First-principles data

r²SCAN run on hexagonal aluminum diboride (AlB2) (P6/mmm), (10-11) surface plane, slab thickness = 6.1 Å finished: surface energy σ = 1.73 J/m²
PBEsol+D3 run on GaAl2P3 (P31m), (10-10) surface, 17.3 Å film (remark: doubtful: it includes the strain energy of another functional's geometry) finished: surface energy σ = 1.00 J/m²
r2SCAN+SOC run on monoclinic tantalum diarsenide (TaAs2) (C2/m), (010) surface plane, slab thickness = 10.1 Å (remark: doubtful: it includes the strain energy of another functional's geometry) finished: surface energy σ = 1.75 J/m²
GGA-PBEsol run on tetragonal NiFe2W(100) (I-4m2), slab thickness = 5.4 Å finished: surface energy σ = 3.31 J/m²
HSE06 run on rhombohedral Cu4BaAs2(10-10) (R-3m), slab thickness = 6.0 Å (remark: doubtful: it includes the strain energy of another functional's geometry) finished: surface energy σ = 0.91 J/m²
GGA-PBEsol run on orthorhombic GaIn2Mg3(010) (Cmmm), slab thickness = 13.6 Å finished: surface energy σ = 0.69 J/m²
MACE-MPA-0 (machine-learned potential) run on tetragonal PtTa(101) (P4/mmm), slab thickness = 13.8 Å finished: surface energy σ = 2.04 J/m²
SevenNet-0 (machine-learned potential) run on hexagonal lanthanum fluorosulfide (LaSF) (P-6m2), (11-20) surface plane, slab thickness = 12.3 Å finished: surface energy σ = 0.70 J/m²
r²SCAN run on trigonal PdRhIr(10-10) (P-3m1), slab thickness = 9.4 Å finished: surface energy σ = 2.40 J/m²
LDA run on BaAu3Si (R3m), (11-20) surface, 6.8 Å film (remark: doubtful: it includes the strain energy of another functional's geometry) finished: surface energy σ = 1.29 J/m²
GGA-PBEsol run on tetragonal Sn2Si3C2Ge3(100) (I-4m2), slab thickness = 7.5 Å (remark: doubtful: the cells may differ in a second way, such as a distortion that only some of them made, so their differences needn't come from the stated change) finished: surface energy σ = 0.98 J/m²
GGA-PBEsol run on In2Al3P2As3 (C2), (100) surface, 13.6 Å film finished: surface energy σ = 1.00 J/m²
MACE-MPA-0+D3(BJ) (machine-learned potential) run on tetragonal Hg2CdS3(100) (I-4m2), slab thickness = 8.3 Å finished: surface energy σ = 0.38 J/m²
HSE06 run on cubic RhAsS(001) (P213), slab thickness = 11.5 Å finished: surface energy σ = 1.24 J/m²
MACE-MPA-0 (machine-learned potential) run on orthorhombic Ni4Nb(001) (Imma), slab thickness = 18.3 Å finished: surface energy σ = 2.09 J/m²
HSEsol+SOC run on orthorhombic Cu2GeSSe2(100) (Cmc21), slab thickness = 11.5 Å (remark: doubtful: it includes the strain energy of another functional's geometry) finished: surface energy σ = 0.20 J/m²